Calculated properties

[GGA-PBE] Ni3Co5SiGe3 (P3m1): magnetic moment per atom = 0.14 μB per atom
[PBE+U] FeVSrO4 (Cm): magnetic moment per atom = 0.00 μB per atom
[PBE+U] MnGdP (P-62m): magnetic moment per atom = 1.38 μB per atom
[GGA-PBEsol] Pb2AsVO6 (Pmm2): magnetic moment per atom = 0.04 μB per atom
[LDA] Sb2RuCoO6 (P4mm), 1 GPa (remark: doubtful: it relaxed to a cell whose proportions differ from the given one's by over 8%): magnetic moment per atom = 0.00 μB per atom
[GGA-PBEsol] PtFe2 (R32), constrained to the Ru2Pt lattice: magnetic moment per atom = 1.95 μB per atom
[PBE+U] EuGa2Al2O7 (C2/c): magnetic moment per atom = 0.58 μB per atom
[PBE+U] V2Cr3O8 (P21): magnetic moment per atom = 0.92 μB per atom
[GGA-PBE] MnS (I-4m2), -2.25% biaxial strain in (001), no Poisson relaxation: magnetic moment per atom = 0.00 μB per atom
[GGA-PBEsol] Ru2SrBaO6 (Imm2): magnetic moment per atom = 0.35 μB per atom
[LDA] FeCo2Pd (Pmmm): magnetic moment per atom = 1.54 μB per atom
[GGA-PBE] In2NiIr5C2 (P4/mbm): magnetic moment per atom = 0.00 μB per atom